Formula  Space group  Functional  Result
AuI₂O₂Rb₇  Imm2  r²SCAN+rVV10  mean Bader charge (Rb) 0.78 e; mean Bader charge (Au) -0.82 e; mean Bader charge (O) -1.49 e; mean Bader charge (I) -0.82 e
F₆TiTlV  C2/c  HSE06  sizes of the largest moments within atomic spheres (V) 2.28 μB; sizes of the largest moments within atomic spheres (Ti) 0.73 μB
Ba₂GeS₄  P2₁/m  r²SCAN+rVV10 shifted to the HSE06 gap  refractive index at 589 nm (nearly perpendicular to the bc plane) 2.27; refractive index at 589 nm (along b) 2.28; refractive index at 589 nm (at 10° from c) 2.32
Zr12Zn3In  P4/mmm  r2SCAN  nearest neighbours (Zr–Zn) 3.07 Å; nearest neighbours (Zr–Zr) 3.07 Å; nearest neighbours (Zr–In) 3.09 Å
Ca2NiPd4As3  P-4m2  r2SCAN  field gradient Vzz (Ca) -0.37 ×10²¹ V/m²; field gradient's asymmetry (Ca) 0.29; quadrupole coupling size (Ca) 0.361 MHz; highest NQR line (Ca) 0.077 MHz; field gradient Vzz (Ni) -4.12 ×10²¹ V/m²; field gradient's asymmetry (Ni) 0.00
CdPSbSn  Cc  r²SCAN+rVV10  computed least direct gap 0.29 eV; computed band gap with spin-orbit coupling 0.22 eV
Sc2HfNb3N6  C2/m  r2SCAN  quadrupole coupling size (Hf) 473 MHz; highest NQR line (Hf) 99.5 MHz
C14H20CoSi2  P21  r²SCAN+rVV10  gap slope with pressure -4.5 meV/GPa; computed gap slope with log volume 0.05 eV; computed least direct gap slope with log volume 0.05 eV; hydrostatic bulk modulus 10.5 GPa